DFT results

Crystal, Symmetry, System, Functional, Calculated band gap [eV]
Sc6S2OSe6, Imm2, "-3.6% biaxial strain in (001), no Poisson relaxation", DFT (PBEsol), 2.05
GaIr8, I4/mmm, -, DFT (r2SCAN), 0.00
Bi2Pb2S5, P3m1, "ordered, space group P3m1, 21% unlike pairs", rev-vdW-DF2, 0.00
RuFeK2O6, R3m, -0.5% uniaxial strain parallel to [0001], DFT (PBEsol), 0.00